Simulation summary

r2SCAN+U, at the excited state's structure predicts that SrCaBN2Cl (space group Pnma) has an energy gap from the Ce³⁺ 5d level up to the bottom of the conduction band of 0.99 eV.
PBEsol, at the excited state's structure gives CaSiN2 (space group P2_12_12_1) an energy gap from the Ce³⁺ 5d level up to the bottom of the conduction band of 0.86 eV.
PBEsol, at the excited state's structure predicts that CsGdI4 (space group Pbcm) has an energy gap from the Ce³⁺ 5d level up to the bottom of the conduction band of 0.53 eV.